DFT results

C3 Ge2 Si5 [Cm], Ga replacing Si (Ga_Si) (site 5 of 5), 20% Ga-doped by optB86b-vdW → density of electronic states g(E) within roughly 0.4 eV on either side of the Fermi level 0.110 states/eV per atom
N8 Si3 Zr3 [R3], neutral N vacancy defect (Vac_N) (next to 3 Si), 28-atom supercell by LDA (remark: doubtful: the moment doesn't fit the electron count, so bands are partly filled on this k-mesh) → M_tot per cell 0.555 μB, largest on-site spin moment 0.086 μB
Cr1 Mg1 O4 [I41/amd], (110) surface, 9.4 Å thin film by r2SCAN (remark: doubtful) → ⟨d_NN⟩ 1.725 Å, z_max − z_min of the slab's atomic positions 8.948 Å, smallest interatomic separation 1.657 Å
löllingite (FeAs2), (010) surface, 14.7 Å thin film by LDA (remark: doubtful) → ⟨d_NN⟩ 2.293 Å, z_max − z_min of the slab's atomic positions 13.52 Å, smallest interatomic separation 2.209 Å
Cd1 O6 Sn2 Zn1 [R3], Cu replacing Cd (Cu_Cd), on 1 of 4 sublattice sites by LDA+U → M_tot per cell 1 μB, largest on-site spin moment 0.581 μB
Hf2 O1 S5 Sn1, ultrathin sheet by PBEsol → effective mass of electrons 0.39 mₑ
N2 Ta1 W1 [P-6m2], (11-20) surface, 4.3 Å thin film by PBEsol → work function φ 4.15 eV
CoTi [Pm-3m], (110) surface, 12.5 Å film by PBE (remark: doubtful) → work function φ 4.05 eV